Computed values

compound & symmetry & method & formation energy [eV per atom] \\
\hline
Al$_2$C & P6$_3$/mmc & r2SCAN meta-GGA & -0.07 \\
Ni7Ir & Fm-3m & r2SCAN meta-GGA & 0.01 \\
SrMg$_2$AuSi & I4mm & r2SCAN meta-GGA & -0.55 \\
GaHI$_4$ & P$\bar{1}$ & r2SCAN+rVV10 & -0.35 \\
Li$_3$Cr$_2$PaTe$_6$ & C2/m & r2SCAN+rVV10 & -0.84 \\
BaSr$_4$Fe$_5$O$_{15}$ & P4/mmm & r2SCAN+U & -2.22 \\
Pd$_4$AgAu$_4$ & I4/mmm & r2SCAN meta-GGA & -0.10 \\
MgZnTe$_2$ & I$\bar{4}$2d & r2SCAN+rVV10 & -0.77 \\
ScMg$_5$In$_2$ & Amm2 & r2SCAN meta-GGA & -0.18 \\
Nb3Ni4As4 & Pm & r2SCAN meta-GGA & -0.55 \\
Cs$_4$IrO$_4$ & C2/m & r2SCAN meta-GGA & -1.34 \\
ZrVAl & Amm2 & r2SCAN meta-GGA & -0.33 \\
Mg$_2$PtSn & P6$_3$/mmc & r2SCAN meta-GGA & -0.60 \\
monoclinic HoP$_5$O$_{14}$ & C2/c & r2SCAN meta-GGA & -2.55 \\
Ti$_8$Pt$_7$Al$_{15}$ & Imm2 & r2SCAN meta-GGA & -0.88 \\
ZrCo$_4$Pd & F$\bar{4}$3m & r2SCAN meta-GGA & -0.23 \\